1. bare Ru(0001), bis(cyclopentadienyl)dimethylhafnium adsorbed on a full inhibitor layer of acetic acid (bound by AcOH → C2H3O2* + ½ H2; 7.6 per nm²), 1.57 nm² cell: rev-vdW-DF2//r2SCAN+rVV10 (remark: not checked against measurements) non-dissociative adsorption energy (negative if bound) -0.40 eV
2. a-HfO2 with an OH site density of 6.7 sites/nm², reaction HfCl4 → HfCl4* (between the inhibitors) at a full inhibitor layer of pinacolborane (bound by HBpin + H* → BC6H12O2* + H2; 3.3 per nm²), less one molecule per cell,, surface cell area 1.19 nm², p = 10 Pa: transition-state theory on optB88-vdW//r2SCAN+rVV10 (remark: not checked against measurements; from a constrained structure, not a true saddle; one patch of a glass that a learned potential made; the top may be a constrained point on the way into the layer; with estimated vibrations) log10 k_fwd (k_fwd in s⁻¹, adsorbed reactant) at 250 °C 11.1
3. bare Pt(111), reaction [C4H7O]* + Hf(NMe2)4 → NMe2* + [C4H7O]Hf(NMe2)3* (Hf(NMe2)4 = tetrakis(dimethylamido)hafnium) at a full inhibitor layer of butanal (bound by butanal → C4H7O* + ½ H2; 5.4 per nm²), less one molecule per cell,, 1.67 nm² cell: optB88-vdW//r2SCAN+rVV10 (remark: not checked against measurements; the reference layer relaxed to a lower form) E(adsorbed products) − E(separated reactants) 0.48 eV
4. Ge(100)-(2×1) with two H per dimer, one on each dimer atom, reaction MoO2Cl2 → MoO2Cl2* (in which the surface's Ge-Ge bond parts), supercell area of 1.28 nm²: r2SCAN+rVV10 (remark: this method missed its lab check on barriers) E_a from the adsorbed state 1.36 eV, apparent activation energy relative to the separated reactants 0.89 eV
5. amorphous SiO2 with 4.1 OH per nm², reaction [C7H5O2]* + Ru(EtCp)2 → EtCp* + [C7H5O2]Ru(EtCp) (Ru(EtCp)2 = bis(ethylcyclopentadienyl)ruthenium) at a full inhibitor layer of benzoic acid (bound by PhCOOH + OH* → C7H5O2* + H2O; 3.4 per nm²), 1.45 nm² cell: HSE06-D3(BJ)//r2SCAN+rVV10 (remark: not checked against measurements; from a constrained structure, not a true saddle; one patch of a glass that a learned potential made; the slab has a lower form) apparent activation energy relative to the separated reactants 4.94 eV, E_a from the adsorbed state 5.78 eV
6. w-CoO(0001) with a bridging OH density of 5.7 × 10¹⁴ cm⁻² (Co native oxide model), reaction O-H* + Mo(NtBu)2(NMe2)2 → O-Mo(NtBu)(NHtBu)(NMe2)2* (Mo(NtBu)2(NMe2)2 = bis(tert-butylimido)bis(dimethylamido)molybdenum), supercell area of 1.40 nm²: HSE06-D3(BJ)//r2SCAN+rVV10 (remark: r2SCAN+rVV10 missed its lab check on barriers) E_a from the adsorbed state 0.51 eV, apparent activation energy relative to the separated reactants -1.12 eV
7. OH-terminated a-MoO3 (4.1 OH/nm²) as a model for molybdenum native oxide, reaction O-H* + Ru(tmm)(CO)3 → O-Ru(CO)3(tmm·H)* (Ru(tmm)(CO)3 = tricarbonyl(trimethylenemethane)ruthenium) at a full inhibitor layer of butanethiol (bound by BuSH + OH* → C4H9S* + H2O; 4.1 per nm²), less one molecule per cell,, surface cell area 1.46 nm², p = 10 Pa: transition-state theory on r2SCAN+rVV10 (remark: not checked against measurements; from a constrained structure, not a true saddle; one patch of a glass that a learned potential made; with estimated vibrations) Arrhenius activation energy E_a with the adsorbed state as initial state, T = 250 °C 1.61 eV, log10 A (s⁻¹), reaction from the adsorbed state, 250 °C 13.2, log10 k_fwd (k_fwd in s⁻¹, adsorbed reactant) at 250 °C -2.3, log10(k_rev/s⁻¹) at 250 °C -0.2, log10 of the forward rate per site in s⁻¹ at 250 °C, ignoring the reverse reaction -9.4
8. clean Cu(111) surface, tris(tert-butoxy)(hydroxy)silane adsorbed, supercell area of 1.48 nm²: r2SCAN+rVV10 change in the cell's dipole moment on adsorption (positive if its positive end points outward) 0.86 e Å, adsorbate-induced work function shift -1.05 eV, zero-point energy correction to the adsorption energy -0.04 eV, harmonic ΔS of adsorption at 250 °C and 1 bar -199 J/(mol K)